First-principles data

Task: estimate the r²SCAN+U result for Na2V3F8 in C2/m.
Answer: first-neighbor distance r(V–F) 2.05 Å and first-neighbor distance r(Na–F) 2.24 Å

Q: What does r²SCAN+rVV10 give for Rb3BAs2 in C2/c?
A: The first-neighbor distance r(B–As) is 1.87 Å and the first-neighbor distance r(Rb–B) is 3.23 Å.

Task: estimate the r2SCAN meta-GGA result for CaRh2Ga3 in Cmcm.
Answer: first-neighbor distance r(Rh–Ga) 2.45 Å and first-neighbor distance r(Ca–Ga) 3.04 Å

Q: What does r2SCAN meta-GGA give for Pd3Au2Zn in Cmmm?
A: The first-neighbor distance r(Pd–Zn) is 2.55 Å and the first-neighbor distance r(Pd–Au) is 2.75 Å.

Q: What does r²SCAN+rVV10 give for Fr2CuAmBr6 in Fm-3m?
A: The first-neighbor distance r(Cu–Br) is 2.64 Å, the first-neighbor distance r(Am–Br) is 2.87 Å and the first-neighbor distance r(Fr–Br) is 3.90 Å.

Task: estimate the r²SCAN+rVV10 result for NaBiTeS in R3m.
Answer: first-neighbor distance r(Na–S) 2.88 Å, first-neighbor distance r(Bi–S) 2.90 Å and first-neighbor distance r(Bi–Te) 3.08 Å

Task: estimate the r2SCAN meta-GGA result for LuCmN2 in R-3m.
Answer: first-neighbor distance r(Lu–N) 2.40 Å and d_NN(Cm–N) 2.49 Å

Task: estimate the r2SCAN meta-GGA result for AgCuSbO4 in Imma.
Answer: first-neighbor distance r(Cu–O) 1.99 Å, first-neighbor distance r(Sb–O) 2.01 Å and first-neighbor distance r(Ag–O) 2.24 Å

Task: estimate the r2SCAN meta-GGA result for ErCuP2 in Pnma.
Answer: shortest P–P distance 2.34 Å, first-neighbor distance r(Cu–P) 2.39 Å and first-neighbor distance r(Er–P) 2.82 Å

Q: What does r2SCAN meta-GGA give for Cs2RbPO4 in Imm2?
A: The first-neighbor distance r(P–O) is 1.55 Å, the first-neighbor distance r(Rb–O) is 2.65 Å and the first-neighbor distance r(Cs–O) is 2.94 Å.

Task: estimate the r²SCAN+rVV10 result for As2P in Cm.
Answer: first-neighbor distance r(As–P) 2.36 Å and shortest As–As distance 2.45 Å

Task: estimate the r²SCAN+rVV10 result for C4H6N8O8 in P2_1.
Answer: first-neighbor distance r(C–H) 1.09 Å, first-neighbor distance r(O–N) 1.21 Å and shortest N–N distance 1.36 Å

Task: estimate the r2SCAN meta-GGA result for La2RuIn3 in P6_3/mmc.
Answer: first-neighbor distance r(Ru–In) 2.90 Å and first-neighbor distance r(La–In) 3.34 Å

Task: estimate the r2SCAN meta-GGA result for YbTe3O8 in P-1.
Answer: first-neighbor distance r(Te–O) 1.88 Å and first-neighbor distance r(Yb–O) 2.34 Å

Task: estimate the r²SCAN+U result for Sr2Cu2CoAlO7 in Ima2.
Answer: first-neighbor distance r(Al–O) 1.82 Å, first-neighbor distance r(Co–O) 1.84 Å, first-neighbor distance r(Cu–O) 1.95 Å and first-neighbor distance r(Sr–O) 2.42 Å

Q: What does r²SCAN+rVV10 give for C20H5F5 in P-1?
A: The first-neighbor distance r(C–H) is 1.08 Å, the shortest C–C distance is 1.22 Å and the first-neighbor distance r(C–F) is 1.32 Å.

Task: estimate the r²SCAN+rVV10 result for C13H14Co in Pc.
Answer: first-neighbor distance r(C–H) 1.08 Å, shortest C–C distance 1.41 Å and first-neighbor distance r(Co–C) 2.02 Å

Task: estimate the r2SCAN meta-GGA result for MoCr in Pm-3m.
Answer: first-neighbor distance r(Mo–Cr) 2.61 Å

Task: estimate the r2SCAN meta-GGA result for Hf2NbCu in P4/mmm.
Answer: first-neighbor distance r(Hf–Cu) 2.85 Å and first-neighbor distance r(Hf–Nb) 2.91 Å

Task: estimate the r2SCAN meta-GGA result for Sr2LaZn6 in P6/mmm.
Answer: shortest Zn–Zn distance 2.60 Å, first-neighbor distance r(La–Zn) 3.32 Å and first-neighbor distance r(Sr–Zn) 3.32 Å

Q: What does r2SCAN meta-GGA give for Ag4Si in P-42_1c?
A: The first-neighbor distance r(Ag–Si) is 2.54 Å.

Task: estimate the r2SCAN meta-GGA result for NiPdB in P21/m.
Answer: shortest B–B distance 1.87 Å, first-neighbor distance r(Ni–B) 2.02 Å and first-neighbor distance r(Pd–B) 2.24 Å

Task: estimate the r²SCAN+rVV10 result for C4H8ClCuOS in P2_1/c.
Answer: first-neighbor distance r(H–C) 1.09 Å, first-neighbor distance r(C–O) 1.42 Å, first-neighbor distance r(C–S) 1.82 Å, first-neighbor distance r(Cu–S) 2.21 Å and first-neighbor distance r(Cu–Cl) 2.35 Å

Task: estimate the r2SCAN meta-GGA result for Ba2Pt4Ga3Bi in P-4m2.
Answer: first-neighbor distance r(Pt–Ga) 2.56 Å, first-neighbor distance r(Pt–Bi) 2.75 Å and first-neighbor distance r(Ba–Pt) 3.39 Å

Q: What does r²SCAN+rVV10 give for Ba2ZnNpS5 in Cmc21?
A: The first-neighbor distance r(Zn–S) is 2.25 Å, the first-neighbor distance r(Np–S) is 2.61 Å and the first-neighbor distance r(Ba–S) is 3.06 Å.

Q: What does r²SCAN+rVV10 give for NH4PH2S2 in Cmme?
A: The first-neighbor distance r(N–H) is 1.03 Å, the first-neighbor distance r(H–P) is 1.41 Å and the first-neighbor distance r(P–S) is 2.00 Å.

Q: What does r²SCAN+U give for Ba4CoTa10O30 in Imm2?
A: The first-neighbor distance r(Ta–O) is 1.90 Å, the first-neighbor distance r(Co–O) is 2.17 Å and the first-neighbor distance r(Ba–O) is 2.67 Å.

Task: estimate the r²SCAN+rVV10 result for BiGaAl2S6 in C2/c.
Answer: first-neighbor distance r(Al–S) 2.19 Å, first-neighbor distance r(Ga–S) 2.27 Å and first-neighbor distance r(Bi–S) 2.68 Å

Task: estimate the r2SCAN meta-GGA result for Sr3LaCu4O8 in Pmc2_1.
Answer: first-neighbor distance r(Cu–O) 1.78 Å, first-neighbor distance r(La–O) 2.52 Å and first-neighbor distance r(Sr–O) 2.57 Å

Q: What does r2SCAN meta-GGA give for La2Fe2Al in Cmmm?
A: The shortest Fe–Fe distance is 2.39 Å, the first-neighbor distance r(Fe–Al) is 2.72 Å and the first-neighbor distance r(La–Fe) is 3.05 Å.

Task: estimate the r²SCAN+U result for ZnNiAs2O7 in P2_1/c.
Answer: first-neighbor distance r(As–O) 1.65 Å, first-neighbor distance r(Ni–O) 1.97 Å and first-neighbor distance r(Zn–O) 2.03 Å

Q: What does r²SCAN+rVV10 give for C24H26N2O2Si2 in P-1?
A: The first-neighbor distance r(H–C) is 1.08 Å, the shortest C–C distance is 1.22 Å, the first-neighbor distance r(N–C) is 1.30 Å, the first-neighbor distance r(C–O) is 1.36 Å and the first-neighbor distance r(Si–C) is 1.85 Å.